When monoclinic Cs2 O3 Sn2 [C2/c] is calculated with r2SCAN+rVV10, the conduction-band effective mass is 0.35 mₑ. We ran r2SCAN+rVV10 on Cd2SeCl2 [P3m1] (remark: or more) and found that its highest hole effective mass in any crystal direction is 50 mₑ. When Zr2TaC3 [P-3m1] is calculated with DFT-r2SCAN, the E_form is -0.93 eV/atom. When Ga(NH3)2F3 [C2/m] is calculated with optB86b-vdW, the average volume per atom is 8.3 Å^3/atom. We ran DFT-r2SCAN on tetragonal As2 K1 Rh2 [I4/mmm] and found that its Allen-Dynes logarithmic average frequency ωln calculated with the r2SCAN functional is 15.0 meV and its electron–phonon coupling constant times mean square phonon energy in r2SCAN is 84 meV². We ran DFT-HSE06 on Ba(N3)2 [R-3m] and found that its magnetization M is 0.00 Bohr magnetons per atom. We ran DFT-r2SCAN on monoclinic La1 N2 [C2/c] and found that its density ρ is 6.25 g cm⁻³, its formation energy with respect to competing phases is -16 meV/atom and its total DOS at the Fermi energy is 0.49 per eV per atom. We ran DFT-HSE06 on monoclinic Ge2 O6 Sr1 Zn1 [Cm] and found that its average volume per atom is 12.8 Å^3/atom. We ran r2SCAN+rVV10 on half-Heusler ScPdBi and found that its density ρ is 8.95 g cm⁻³ and its E_coh is 4.65 eV/atom. We ran PBEsol with the coupling to phonons on rhombohedral Ca1 Ce1 Ir3 Li1 [R3m] and found that its electronic specific heat coefficient γ is 17.81 mJ/(mol K²). When hexagonal B1 Te1 Zr2 [P6_3/mmc] is calculated with DFT-PBE, the majority-minus-minority spin polarisation of the current is 0.0 %. We ran DD-RSH-CAM with spin-orbit coupling on Ba2ZnF6 [Fm-3m] and found that its theoretical energy gap is 11.19 eV. We ran DFT-PBE on cubic Fe1 P1 V1 [F-43m] and found that its highest hole effective mass in any crystal direction is 1.09 mₑ, its DOS effective mass md* for holes is 4.46 mₑ, its energy separation between the highest and second-highest valence bands at the VBM k-point is 0.00 eV, its minimum VB1–VB2 splitting over states near the VBM is 0.00 eV and its electron Fermi surface complexity factor is 2.8. We ran DFT-r2SCAN on cubic N1 Sr3 Zn1 [Pm-3m] and found that its density ρ is 3.96 g cm⁻³, its formation energy with respect to competing phases is 95 meV/atom, its E_coh is 2.72 eV/atom and its total DOS at the Fermi energy is 0.63 per eV per atom. We ran DFT-r2SCAN on KVF6 [R-3] and found that its density ρ is 3.04 g cm⁻³, its formation energy with respect to competing phases is -114 meV/atom and its E_coh is 4.44 eV/atom. We ran DFT-PBE on trigonal Ir1 Li2 Ni2 Si1 [P-3m1] and found that its magnetization M is 0.00 Bohr magnetons per atom. We ran a learned potential, at 300 K with vibrations, on a structure that the potential relaxed and DFT didn't on tetragonal B4 Co4 La1 [P4_2/n] and found that its vibrationally corrected equilibrium volume at room temperature (machine learning interatomic potential) is 10.71 Å^3/atom. When orthorhombic Be4 K3 O18 P5 [P2_12_12] is calculated with r2SCAN+rVV10, the average volume per atom is 13.7 Å^3/atom. We ran DFT-r2SCAN on triclinic F5 Na1 O1 Te1 [P1] and found that its modulus of rigidity (G) is 9 GPa and its elastic modulus is 21 GPa. When trigonal Br2 Cd2 Cl3 Li1 [P3m1] is calculated with r2SCAN+D4, the theoretical energy gap is 3.72 eV. When Mg3NF3 [Pm-3m] is calculated with DFT-HSE06, the theoretical energy gap is 5.36 eV. When orthorhombic Cd2 Na3 Pb2 Tb1 [Fmm2] is calculated with DFT-r2SCAN, the E_form is -0.30 eV/atom. We ran the Bethe-Salpeter equation (on r2SCAN's bands) on double perovskite Ca2ZnWO6 (gap: G0W0) and found that its S1 exciton binding energy (BSE) is 0.935 eV, its energy of the first bright exciton relative to the lowest singlet exciton is 264 meV, its splitting between the lowest singlet and the first non-dark singlet is 173 meV, its total oscillator strength of the first bright excitonic transition is 0.72 per nm³, its f_osc (first bright exciton, optimal polarization) is 2.2 per nm³ and its exciton singlet–triplet splitting is 345.5 meV. When cubic Ce1 Pt1 Sn1 [F-43m] is calculated with DFT-HSE06, the theoretical direct gap Eg^dir is 0.72 eV. We ran phonons alone in r2SCAN, at 300 K on cubic Cu3 In1 Pd4 [Im-3m] and found that its r2SCAN electron mean free path at room temperature is 47.5 nm. When HgSeO2F [P-1] is calculated with DD-r2SCANH with spin-orbit coupling, the theoretical energy gap is 5.56 eV. When orthorhombic Ba2 O4 Te1 [Fmm2] is calculated with DFT-r2SCAN, the E_form is -2.23 eV/atom. We ran r2SCAN+rVV10 on WSi2P4 [P63/mmc] and found that its density ρ is 4.64 g cm⁻³, its formation energy with respect to competing phases is -10 meV/atom and its E_coh is 4.89 eV/atom. We ran DFT-r2SCAN on cubic Li1 Sm1 [Pm-3m] and found that its average volume per atom is 27.4 Å^3/atom. When cubic Br6 Cs2 Ir1 Tl1 [Fm-3m] is calculated with DFT-PBEsol, the magnetization M is 0.00 Bohr magnetons per atom. We ran DFT-r2SCAN on hexagonal B1 Be3 Nb2 [P-6m2] and found that its density ρ is 5.76 g cm⁻³, its formation energy with respect to competing phases is 52 meV/atom, its E_coh is 5.50 eV/atom and its total DOS at the Fermi energy is 0.31 per eV per atom. When orthorhombic C1 K1 N1 O1 [Ima2] (gap: HSE06, wavelength: 589, thickness: 500) is calculated with r2SCAN with independent particles and HSE06's gap, the spread in the absorption edge across light polarizations is 1.00 eV, the absorption coefficient at 589 nm is 0.00 per μm, the high-frequency dielectric constant ε∞ in the independent-particle approximation is 2.51 and the Abbe number (νd) is 54.1.